Calculated properties

LDA run on monolayer CuYP2S6 in the CuInP2S6 structure, PE phase, fully optimized cell (remark: not checked against measurements) finished: E_rel (reference: polar phase) = 131.63 meV per 10-atom cell
r²SCAN run on monolayer CuSbP2S6 in the CuInP2S6 structure, in a form with the mobile ion in the middle plane, moved towards the phosphorus, on the polar form's lattice (remark: not checked against measurements) finished: E_rel (reference: polar phase) = 276.21 meV per 10-atom cell